Computed values

Ge, S(Ge)-Bi(Ge) associate, at the measured lattice, charge -1, atom: Bi with 4 Ge at 2.71 to 3.17 Å and 1 S at 3.19 Å, part of the defect | r2SCAN ΔSCF (remark: such values missed their lab check, which had only other elements; one k-point can split like atoms by about 0.3 eV; the frozen core may make Bi's shifts too large) | Bi 4f core-level binding energy shift relative to substitutional Bi on the Ge site in charge state +1: -0.99 eV | initial-state Bi 4f binding-energy shift with respect to the Bi_Ge defect with charge +1: -0.95 eV | core-hole screening contribution to the Bi 4f binding-energy shift with respect to substitutional Bi_Ge with charge +1: -0.04 eV